{"compound": "monoclinic SnGe10Si", "space_group": "#6", "system": "+1.5% shear strain between [001] and [010]", "method": "r2SCAN meta-GGA", "strain-induced change in total energy [meV per atom]": 0.770, "shear stress component [GPa]": 0.696}
{"compound": "TiTa2Nb2N5", "space_group": "C2/m", "system": "-0.5% biaxial strain in the (001) plane", "method": "SevenNet-l3i5 (machine-learned potential)", "strain-induced change in total energy [meV per atom]": 0.737, "mean in-plane stress σ_∥ (positive = tensile) [GPa]": -2.232}
{"compound": "tetragonal ordered InP0.5As0.5", "space_group": "#115", "system": "+3% uniaxial strain along [100]", "method": "GFN1-xTB (tight binding)", "strain-induced change in total energy [meV per atom]": 4.142, "tension-positive uniaxial stress [GPa]": 1.640}
{"compound": "ordered In0.5Ga0.5Se", "system": "two-dimensional crystal, +0.8% uniaxial strain along a shortest lattice vector", "method": "DFT (PBE)", "strain-induced change in total energy [meV per atom]": 0.284, "2D uniaxial stress σ (positive in tension) [N/m]": 0.422}
{"compound": "orthorhombic lead bismuth tantalum oxide (Pb2BiTaO6)", "space_group": "#38", "system": "+1.12% shear strain between [001] and [100]", "method": "SevenNet-0+D3(BJ) (machine-learned potential)", "strain-induced change in total energy [meV per atom]": 0.012, "shear stress component [GPa]": 0.023}
{"compound": "YScIn2N4", "space_group": "Fmmm", "system": "+3% uniaxial strain along [010]", "method": "PET-OMat-S (machine-learned potential)", "strain-induced change in total energy [meV per atom]": 6.172, "tension-positive uniaxial stress [GPa]": 4.840}
{"compound": "orthorhombic VNiCu intermetallic", "space_group": "#44", "system": "+3% uniaxial strain along [001], other dimensions held", "method": "r2SCAN meta-GGA", "remark": "doubtful: it includes the strain energy of another functional's geometry", "strain-induced change in total energy [meV per atom]": 7.015}
{"compound": "rhombohedral ordered Sb2Se0.5Te2.5", "space_group": "#166", "system": "-2.25% biaxial strain in the (001) plane", "method": "DFT-LDA", "strain-induced change in total energy [meV per atom]": 8.072, "mean in-plane stress σ_∥ (positive = tensile) [GPa]": -1.857}
{"compound": "diamond (C)", "system": "-1.5% uniaxial strain along [110]", "method": "SevenNet-0 (machine-learned potential)", "strain-induced change in total energy [meV per atom]": 2.843, "tension-positive uniaxial stress [GPa]": -10.81}
{"compound": "tetragonal MnFe intermetallic", "space_group": "#123", "system": "+0.8% uniaxial strain along [001]", "method": "MEAM (force field)", "strain-induced change in total energy [meV per atom]": 0.179, "tension-positive uniaxial stress [GPa]": 0.606}
{"compound": "tetragonal ordered W0.5Mo0.5O3", "space_group": "#129", "system": "+0.5% biaxial strain in the (001) plane", "method": "r2SCAN meta-GGA", "strain-induced change in total energy [meV per atom]": 0.902, "mean in-plane stress σ_∥ (positive = tensile) [GPa]": 2.208}
{"compound": "orthorhombic ordered Ge0.375Si0.625", "space_group": "#35", "system": "-0.8% uniaxial strain along [010]", "method": "r2SCAN meta-GGA", "strain-induced change in total energy [meV per atom]": 0.727, "tension-positive uniaxial stress [GPa]": -1.332}
{"compound": "AgBiPCl", "system": "sheet, +2% biaxial strain in its plane", "method": "r2SCAN meta-GGA", "strain-induced change in total energy [meV per atom]": 3.774, "mean in-plane stress (σ_xx + σ_yy)/2 (negative in compression) [N/m]": 1.009}
{"compound": "CaMgSi2O6 diopside", "system": "-2% biaxial strain in the (001) plane", "method": "PET-OMat-S (machine-learned potential)", "strain-induced change in total energy [meV per atom]": 6.065, "mean in-plane stress σ_∥ (positive = tensile) [GPa]": -4.502}
{"compound": "monoclinic magnesium cadmium zinc oxide (MgCdZn2O4)", "space_group": "#6", "system": "+4.5% shear strain between [100] and [010]", "method": "SevenNet-l3i5 (machine-learned potential)", "strain-induced change in total energy [meV per atom]": 2.642, "shear stress component [GPa]": 1.399}
{"compound": "monoclinic Sn3GeSi2N8", "space_group": "#6", "system": "-2.4% biaxial strain in the (001) plane", "method": "PET-MAD-S 1.6 (machine-learned potential)", "strain-induced change in total energy [meV per atom]": 9.428, "mean in-plane stress σ_∥ (positive = tensile) [GPa]": -5.003}
{"compound": "rhombohedral ordered Sc0.8In0.2N", "space_group": "#166", "system": "+1.5% uniaxial strain along [11-20]", "method": "PET-MAD-S 1.6 (machine-learned potential)", "strain-induced change in total energy [meV per atom]": 2.899, "tension-positive uniaxial stress [GPa]": 5.310}
{"compound": "Mg4SeTe3", "space_group": "Cm", "system": "+3% biaxial strain in the (001) plane, other dimensions held", "method": "DFT (PBEsol)", "strain-induced change in total energy [meV per atom]": 14.45, "mean in-plane stress σ_∥ (positive = tensile) [GPa]": 2.291}
{"compound": "tetragonal cobalt nickel silicide (Co2NiSi6)", "space_group": "#139", "system": "+2% uniaxial strain along [100], other dimensions held", "method": "MACE-MPA-0 (machine-learned potential)", "strain-induced change in total energy [meV per atom]": 4.686, "tension-positive uniaxial stress [GPa]": 5.537}
{"compound": "monoclinic Mg2GeSiN4", "space_group": "#7", "system": "+1.5% shear strain between [100] and [010]", "method": "MACE-MPA-0 (machine-learned potential)", "strain-induced change in total energy [meV per atom]": 0.625, "shear stress component [GPa]": 1.159}
{"compound": "monoclinic cadmium zinc gallium oxide (CdZnGa4O8)", "space_group": "#12", "system": "+1% biaxial strain in the (001) plane", "method": "SevenNet-0 (machine-learned potential)", "strain-induced change in total energy [meV per atom]": 2.034, "mean in-plane stress σ_∥ (positive = tensile) [GPa]": 2.850}
{"compound": "Be3MgO4", "space_group": "I-42m", "system": "-1.5% biaxial strain in the (100) plane, other dimensions held", "method": "r2SCAN meta-GGA", "strain-induced change in total energy [meV per atom]": 4.903, "mean in-plane stress σ_∥ (positive = tensile) [GPa]": -6.815}
{"compound": "willemite-II Si3N4", "system": "+0.8% uniaxial strain along [001]", "method": "PET-MAD-S 1.6+D3(BJ) (machine-learned potential)", "strain-induced change in total energy [meV per atom]": 0.437, "tension-positive uniaxial stress [GPa]": 1.900}
{"compound": "marcasite FeS2", "space_group": "Pnnm", "system": "+2% biaxial strain in the (001) plane, other dimensions held", "method": "PET-MAD-S 1.6 (machine-learned potential)", "strain-induced change in total energy [meV per atom]": 12.36, "mean in-plane stress σ_∥ (positive = tensile) [GPa]": 7.015}
{"compound": "MgZnO2", "space_group": "P4/mmm", "system": "-4.5% uniaxial strain along [100]", "method": "PET-OMat-S (machine-learned potential)", "strain-induced change in total energy [meV per atom]": 16.74, "tension-positive uniaxial stress [GPa]": -12.26}
{"compound": "cassiterite (SnO2)", "system": "-1% biaxial strain in the (110) plane", "method": "SevenNet-0 (machine-learned potential)", "strain-induced change in total energy [meV per atom]": 3.574, "mean in-plane stress σ_∥ (positive = tensile) [GPa]": -4.647}
{"compound": "HfPtS4", "space_group": "P2/m", "system": "-1.5% uniaxial strain along [100]", "method": "PET-MAD-S 1.6+D3(BJ) (machine-learned potential)", "strain-induced change in total energy [meV per atom]": 0.510, "tension-positive uniaxial stress [GPa]": -0.537}
{"compound": "cubic ordered Cd0.75Zn0.25S", "space_group": "#215", "system": "+1% biaxial strain in the (001) plane, other dimensions held", "method": "Stillinger-Weber (force field)", "strain-induced change in total energy [meV per atom]": 2.289, "mean in-plane stress σ_∥ (positive = tensile) [GPa]": 1.507}
{"compound": "trigonal Rh3Co7 intermetallic", "space_group": "#156", "system": "-2% biaxial strain in the (0001) plane", "method": "DFT (PBEsol)", "remark": "doubtful", "strain-induced change in total energy [meV per atom]": 17.11}
{"compound": "monoclinic Ti4CN3", "space_group": "#12", "system": "+1.6% uniaxial strain along [100]", "method": "GFN1-xTB (tight binding)", "strain-induced change in total energy [meV per atom]": 2.476, "tension-positive uniaxial stress [GPa]": 4.650}
{"compound": "hexagonal GaP", "system": "+2.4% uniaxial strain along [11-20]", "method": "GFN1-xTB (tight binding)", "strain-induced change in total energy [meV per atom]": 4.028, "tension-positive uniaxial stress [GPa]": 2.355}
{"compound": "Bi2O2Se", "space_group": "I4/mmm", "system": "-0.75% uniaxial strain along [001]", "method": "DFT (PBE)", "strain-induced change in total energy [meV per atom]": 0.424, "tension-positive uniaxial stress [GPa]": -0.754}